DFT results

DFT (r2SCAN) predicts that La₂IrAuC in P4/mmm, #123 has a partial DOS of La 5d states at EF per eV and La atom of 0.51, a partial DOS of La 4f states at EF per eV and La atom of 0.072, a partial DOS of Ir 5d states at EF per eV and Ir atom of 0.27, a partial DOS of Au 5d states at EF per eV and Au atom of 0.059 and a partial DOS of C 2p states at EF per eV and C atom of 0.095.